{"formula": "Ca2Rh2Fe2As3P", "sg": "C2, monoclinic", "xc": "DFT-PBEsol", "mean bond length at the P site for 5-fold coordination [Å]": 2.342, "mean bond length at the As site for 5-fold coordination [Å]": 2.438}